Relaxed structures from a DFT study of Zr on Co's site in Co (Fm-3m)

They can include metastable forms and reference structures, such as a clean host or a free molecule. Learned potentials proposed many of the starting structures, and made any amorphous part.

A periodic cell (Co107Zr, net moment 178.7 μB), relaxed in RPBE:
108
Lattice="0 -10.6665 0 -10.6665 0 0 0 0 -10.6665" pbc="T T T"
Co -5.333 -8.889 -10.659
Co 0 -3.555 -10.659
Co -5.333 -10.659 -8.889
Co -7.153 -8.889 -8.889
Co -3.513 -8.889 -8.889
Zr 0 -8.889 -8.889
Co -5.333 -7.118 -8.889
Co -8.801 -7.023 -8.889
Co -1.866 -7.023 -8.889
Co 0 -5.375 -8.889
Co -7.09 -5.312 -8.889
Co -3.577 -5.312 -8.889
Co -8.896 -3.555 -8.889
Co -5.333 -3.555 -8.889
Co -1.77 -3.555 -8.889
Co -7.09 -1.799 -8.889
Co -3.577 -1.799 -8.889
Co 0 -1.736 -8.889
Co -8.801 -0.088 -8.889
Co -1.866 -0.088 -8.889
Co -5.333 -8.889 -7.118
Co -7.099 -7.099 -7.099
Co -3.567 -7.099 -7.099
Co -8.877 -5.322 -7.099
Co -5.333 -5.325 -7.106
Co -1.79 -5.322 -7.099
Co -7.103 -3.555 -7.106
Co -3.563 -3.555 -7.106
Co 0 -3.555 -7.118
Co -8.877 -1.789 -7.099
Co -5.333 -1.786 -7.106
Co -1.79 -1.789 -7.099
Co -7.099 -0.012 -7.099
Co -3.567 -0.012 -7.099
Co -8.801 -8.889 -7.023
Co -1.866 -8.889 -7.023
Co 0 -7.023 -7.023
Co 0 -0.088 -7.023
Co 0 -8.889 -5.375
Co -7.09 -8.889 -5.312
Co -3.577 -8.889 -5.312
Co -8.877 -7.099 -5.322
Co -5.333 -7.106 -5.325
Co -1.79 -7.099 -5.322
Co -7.104 -5.327 -5.327
Co -3.562 -5.327 -5.327
Co 0 -5.312 -5.312
Co -8.883 -3.555 -5.325
Co -5.333 -3.555 -5.331
Co -1.783 -3.555 -5.325
Co -7.104 -1.784 -5.327
Co -3.562 -1.784 -5.327
Co 0 -1.799 -5.312
Co -8.877 -0.012 -5.322
Co -5.333 -0.005 -5.325
Co -1.79 -0.012 -5.322
Co 0 -10.659 -3.555
Co -8.896 -8.889 -3.555
Co -5.333 -8.889 -3.555
Co -1.77 -8.889 -3.555
Co -7.103 -7.106 -3.555
Co -3.563 -7.106 -3.555
Co 0 -7.118 -3.555
Co -8.883 -5.325 -3.555
Co -5.333 -5.331 -3.555
Co -1.783 -5.325 -3.555
Co -7.108 -3.555 -3.555
Co -3.558 -3.555 -3.555
Co 0 -3.555 -3.555
Co -8.883 -1.786 -3.555
Co -5.333 -1.78 -3.555
Co -1.783 -1.786 -3.555
Co -7.103 -0.005 -3.555
Co -3.563 -0.005 -3.555
Co -7.09 -8.889 -1.799
Co -3.577 -8.889 -1.799
Co -8.877 -7.099 -1.789
Co -5.333 -7.106 -1.786
Co -1.79 -7.099 -1.789
Co -7.104 -5.327 -1.784
Co -3.562 -5.327 -1.784
Co 0 -5.312 -1.799
Co -8.883 -3.555 -1.786
Co -5.333 -3.555 -1.78
Co -1.783 -3.555 -1.786
Co -7.104 -1.784 -1.784
Co -3.562 -1.784 -1.784
Co 0 -1.799 -1.799
Co -8.877 -0.012 -1.789
Co -5.333 -0.005 -1.786
Co -1.79 -0.012 -1.789
Co 0 -8.889 -1.736
Co -8.801 -8.889 -0.088
Co -1.866 -8.889 -0.088
Co 0 -7.023 -0.088
Co 0 -0.088 -0.088
Co -7.099 -7.099 -0.012
Co -3.567 -7.099 -0.012
Co -8.877 -5.322 -0.012
Co -5.333 -5.325 -0.005
Co -1.79 -5.322 -0.012
Co -7.103 -3.555 -0.005
Co -3.563 -3.555 -0.005
Co -8.877 -1.789 -0.012
Co -5.333 -1.786 -0.005
Co -1.79 -1.789 -0.012
Co -7.099 -0.012 -0.012
Co -3.567 -0.012 -0.012

A periodic cell (Co107Zr, net moment 169 μB), relaxed in PBEsol:
108
Lattice="0 -10.3999 0 -10.3999 0 0 0 0 -10.3999" pbc="T T T"
Co -5.2 -8.667 -10.394
Co 0 -3.467 -10.394
Co -5.2 -10.394 -8.667
Co -6.97 -8.667 -8.667
Co -3.43 -8.667 -8.667
Zr 0 -8.667 -8.667
Co -5.2 -6.939 -8.667
Co -8.583 -6.85 -8.667
Co -1.817 -6.85 -8.667
Co -6.914 -5.18 -8.667
Co -3.486 -5.18 -8.667
Co 0 -5.236 -8.667
Co -8.672 -3.467 -8.667
Co -5.2 -3.467 -8.667
Co -1.728 -3.467 -8.667
Co -6.914 -1.753 -8.667
Co -3.486 -1.753 -8.667
Co 0 -1.697 -8.667
Co -8.583 -0.083 -8.667
Co -1.817 -0.083 -8.667
Co -5.2 -8.667 -6.939
Co -6.921 -6.922 -6.922
Co -3.479 -6.922 -6.922
Co -8.656 -5.188 -6.922
Co -5.2 -5.193 -6.929
Co -1.744 -5.188 -6.922
Co -6.926 -3.467 -6.929
Co -3.474 -3.467 -6.929
Co 0 -3.467 -6.939
Co -8.656 -1.745 -6.922
Co -5.2 -1.74 -6.929
Co -1.744 -1.745 -6.922
Co -6.921 -0.011 -6.922
Co -3.479 -0.011 -6.922
Co -8.583 -8.667 -6.85
Co -1.817 -8.667 -6.85
Co 0 -6.85 -6.85
Co 0 -0.083 -6.85
Co -6.914 -8.667 -5.18
Co -3.486 -8.667 -5.18
Co 0 -8.667 -5.236
Co -8.656 -6.922 -5.188
Co -5.2 -6.929 -5.193
Co -1.744 -6.922 -5.188
Co -6.928 -5.194 -5.194
Co -3.472 -5.194 -5.194
Co 0 -5.18 -5.18
Co -8.662 -3.467 -5.193
Co -5.2 -3.467 -5.198
Co -1.738 -3.467 -5.193
Co 0 -1.753 -5.18
Co -6.928 -1.739 -5.194
Co -3.472 -1.739 -5.194
Co -8.656 -0.011 -5.188
Co -5.2 -0.005 -5.193
Co -1.744 -0.011 -5.188
Co 0 -10.394 -3.467
Co -8.672 -8.667 -3.467
Co -5.2 -8.667 -3.467
Co -1.728 -8.667 -3.467
Co -6.926 -6.929 -3.467
Co -3.474 -6.929 -3.467
Co 0 -6.939 -3.467
Co -8.662 -5.193 -3.467
Co -5.2 -5.198 -3.467
Co -1.738 -5.193 -3.467
Co -6.931 -3.467 -3.467
Co -3.469 -3.467 -3.467
Co 0 -3.467 -3.467
Co -8.662 -1.74 -3.467
Co -5.2 -1.735 -3.467
Co -1.738 -1.74 -3.467
Co -6.926 -0.005 -3.467
Co -3.474 -0.005 -3.467
Co -6.914 -8.667 -1.753
Co -3.486 -8.667 -1.753
Co 0 -5.18 -1.753
Co 0 -1.753 -1.753
Co 0 -8.667 -1.697
Co -8.656 -6.922 -1.745
Co -5.2 -6.929 -1.74
Co -1.744 -6.922 -1.745
Co -6.928 -5.194 -1.739
Co -3.472 -5.194 -1.739
Co -8.662 -3.467 -1.74
Co -5.2 -3.467 -1.735
Co -1.738 -3.467 -1.74
Co -6.928 -1.739 -1.739
Co -3.472 -1.739 -1.739
Co -8.656 -0.011 -1.745
Co -5.2 -0.005 -1.74
Co -1.744 -0.011 -1.745
Co -8.583 -8.667 -0.083
Co -1.817 -8.667 -0.083
Co 0 -6.85 -0.083
Co 0 -0.083 -0.083
Co -6.921 -6.922 -0.011
Co -3.479 -6.922 -0.011
Co -8.656 -5.188 -0.011
Co -5.2 -5.193 -0.005
Co -1.744 -5.188 -0.011
Co -6.926 -3.467 -0.005
Co -3.474 -3.467 -0.005
Co -8.656 -1.745 -0.011
Co -5.2 -1.74 -0.005
Co -1.744 -1.745 -0.011
Co -6.921 -0.011 -0.011
Co -3.479 -0.011 -0.011
